With DFT-PBE, we obtain for In4AlP4As in Imm2, no. 44 a heat of formation of -0.29 eV/atom.

With DFT (LDA), we obtain for Zr2TlC in P63/mmc a heat of formation of -0.76 eV/atom.

When InI (Cmcm) is measured, the formation enthalpy is -116.3 kJ/mol (298 K). With DFT-PBEsol, we obtain for InI in F-43m a heat of formation of -0.38 eV/atom.

With DFT (r2SCAN), we obtain for B2NAs in P-6m2, no. 187 (remark: doubtful: it includes the strain energy of another functional's geometry) a heat of formation of 0.67 eV/atom.

Calculations on WMo in I41/amd with revTPSS (remark: doubtful: it includes the strain energy of another functional's geometry) yield a heat of formation of 0.01 eV/atom.

With r2SCAN+D3(BJ), we obtain for NaHHf2O5 in Cm, no. 8 a heat of formation of -2.89 eV/atom.

With DFT-PBE, we obtain for HfTiSiGeO8 in I-4m2, no. 119 (remark: doubtful: it includes the strain energy of another functional's geometry) a heat of formation of -2.67 eV/atom.

With DFT-PBE, we obtain for KScTi2O6 in Pmm2 (remark: doubtful: it includes the strain energy of another functional's geometry) a heat of formation of -2.96 eV/atom.

Calculations on NaLiTaNbSe6 in R3 with MACE-MPA-0+D3(BJ) (machine-learned potential) yield a heat of formation of -0.73 eV/atom.

With DFT-PBEsol, we obtain for Ga3PAs2 in Pmn21 a heat of formation of -0.34 eV/atom.

With RPBE, we obtain for Ru4SnSi3 in R3, no. 146 a heat of formation of -0.36 eV/atom.

Calculations on Zn6PAs3 in R-3m, no. 166 with DFT-PBE yield a heat of formation of 0.09 eV/atom.

Calculations on Li2Ni2TiO5 in C2, no. 5 with PBE+U yield a heat of formation of -2.27 eV/atom.

With DFT-PBE, we obtain for CoIrTi2CuAl5 in Pm, no. 6 (remark: doubtful: it includes the strain energy of another functional's geometry) a heat of formation of -0.46 eV/atom.

With rev-vdW-DF2, we obtain for Ga2NCl in Pmn2_1, no. 31 a heat of formation of -0.44 eV/atom.

Calculations on OsNBr in P-6m2 with DFT-PBE (remark: doubtful: it includes the strain energy of another functional's geometry) yield a heat of formation of 0.99 eV/atom.

With MACE-MPA-0 (machine-learned potential), we obtain for PdFeCo3Ni3 in P4mm, no. 99 a heat of formation of 0.02 eV/atom.

With DFT-PBE, we obtain for CrMoC2 in P4/mmm, no. 123 a heat of formation of 0.11 eV/atom.

Calculations on InGaSc2N4 in P3m1, no. 156 with DFT-PBEsol yield a heat of formation of -1.01 eV/atom.

With WC, we obtain for PdPt3 in Pm-3m, no. 221 (remark: doubtful: it includes the strain energy of another functional's geometry) a heat of formation of -0.02 eV/atom.

Calculations on Pb3Si3N8 in R3, no. 146 with SevenNet-l3i5 (machine-learned potential) yield a heat of formation of 0.23 eV/atom.

With PET-OMat-S (machine-learned potential), we obtain for HfWTi2Si4 in Pm a heat of formation of -0.58 eV/atom.

Calculations on Nd4Co3Ga16 in P4/mmm with DFT-PBE yield a heat of formation of -0.50 eV/atom.

With SevenNet-0 (machine-learned potential), we obtain for GaAl3O6 in R3 a heat of formation of -2.75 eV/atom.